Simulation summary

| formula | space group | functional | result |
|---|---|---|---|
| divanadium trisulfide (V2S3) | P-1, triclinic | r2SCAN | average V Bader charge 1.51 e; average S Bader charge -1.01 e |
| Al2Ba2CoF14Mn | C2/c, monoclinic | r²SCAN+U | absolute value of the nuclear quadrupole coupling constant of cobalt 91.2 MHz; frequency of the uppermost Co NQR line 19.4 MHz; EFG Vzz (Mn) -5.99 ×10²¹ V/m²; manganese electric field gradient (EFG) asymmetry parameter 0.67; absolute value of the nuclear quadrupole coupling constant of manganese 47.8 MHz; frequency of the uppermost Mn NQR line 13.3 MHz |